r²SCAN run on Y4Ag (space group I4/m) finished: product of resistivity and electron mean free path along the least favourable axis = 41.8 ×10⁻¹⁶ Ω m²
r²SCAN run on La2AuAl3 (space group P63/mmc) finished: product of resistivity and electron mean free path along the least favourable axis = 29.8 ×10⁻¹⁶ Ω m²
r²SCAN run on TiVMn (space group Amm2) finished: product of resistivity and electron mean free path along the least favourable axis = 28.1 ×10⁻¹⁶ Ω m², spin polarization of the current = -1 %
r²SCAN run on Sc2CrRu3 (space group P63/mmc) finished: product of resistivity and electron mean free path along the least favourable axis = 17.2 ×10⁻¹⁶ Ω m²
r²SCAN+rVV10 run on Sr2GaBiSb (space group Pmmn) finished: product of resistivity and electron mean free path along the least favourable axis = 282 ×10⁻¹⁶ Ω m²
r²SCAN run on TaW7 (space group P4/mmm) finished: product of resistivity and electron mean free path along the least favourable axis = 12.8 ×10⁻¹⁶ Ω m²
r²SCAN run on MgAu5Ge (space group P4/mmm) finished: product of resistivity and electron mean free path along the least favourable axis = 10.8 ×10⁻¹⁶ Ω m²
r²SCAN run on UCo5 (space group R-3m) finished: product of resistivity and electron mean free path along the least favourable axis = 34.2 ×10⁻¹⁶ Ω m², spin polarization of the current = 58 %
r²SCAN run on Mg5RhCu (space group Cmcm) finished: product of resistivity and electron mean free path along the least favourable axis = 19.3 ×10⁻¹⁶ Ω m²
r²SCAN run on NiPt2Sn4 (space group R-3m) finished: product of resistivity and electron mean free path along the least favourable axis = 23.6 ×10⁻¹⁶ Ω m²
r²SCAN run on nickel digermanide (space group Cmce) finished: product of resistivity and electron mean free path along the least favourable axis = 21.7 ×10⁻¹⁶ Ω m²
r²SCAN run on Y2Ir4CuSi3 (space group P-4m2) finished: product of resistivity and electron mean free path along the least favourable axis = 35.8 ×10⁻¹⁶ Ω m²